Simulation summary

K2LaSb3O10 (P23) was studied in r2SCAN meta-GGA, where its magnetic moment equals 0.00 μB per atom.